Calculated properties

Formula, Space group, System, Theory, Result
rhombohedral GaAlN2, R3m, +1% equibiaxial strain in (11-20), PBEsol, lowest zone-center optical phonon frequency (negative if imaginary) 175.8 cm-1
monoclinic MnFe2Pd3Ni6, Pm, +1.5% strain applied along the [001] axis, MACE-MPA-0 (machine-learned potential), strain energy per atom 1.628 meV/atom; tension-positive uniaxial stress 2.744 GPa